Within DD-r2SCAN, a V_Ga-S_O pair in β-Ga2O3 (C2/m) (on the 4-fold O-coordinated Ga site (mean Ga–O 1.84 Å) and the 4-fold Ga-coordinated O site (mean O–Ga 2.01 Å), magnetic moment 1 μB in the +2 charge state and 0 μB in the +1 state, metastable configuration for charges +2 and +1) (remark: it has rearranged away from the named sites; one charge is never the lowest (negative U); the same atoms are lower as another defect; such values missed their lab check) is found to have a luminescence band width at 0 K for capture of an electron by the defect with charge +2 of 0.59 eV. Within HSE06 hybrid DFT, a Ta_Hf-N_O pair in monoclinic HfO2 (P21/c) (O site with 4 Hf ligands, mean bond length 2.20 Å, net spin moment 1 μB when the charge is +1 and 0 μB when it is 0, metastable geometry at charge +1) (remark: one charge is never the lowest (negative U); such values missed their lab check) is found to have a luminescence band width at 0 K for capture of an electron by the defect with charge +1 of 0.54 eV. Within HISS, a Si_C-Mg_Si pair in 4H-SiC (P63mc) (C k site and Si k site, total magnetization 2 μB at defect charge +2 and 1 μB at +1, relaxed to a metastable local minimum at charge +1) (remark: one charge is never the lowest (negative U); it has rearranged away from the named sites; such values missed their lab check) is found to have a luminescence band width at 0 K for capture of an electron by the defect with charge +2 of 0.36 eV and a free-to-bound emission linewidth at 0 K (hole capture in charge state +1) of 0.39 eV. The Ga_As defect in GaAs (μ_tot(q = -1) = 1 μB, μ_tot(q = -2) = 0 μB) was studied in r2SCAN meta-GGA (remark: such values missed their lab check), where its luminescence band width at 0 K for capture of an electron by the defect with charge -1 equals 0.15 eV and its free-to-bound emission linewidth at 0 K (hole capture in charge state -2) equals 0.11 eV.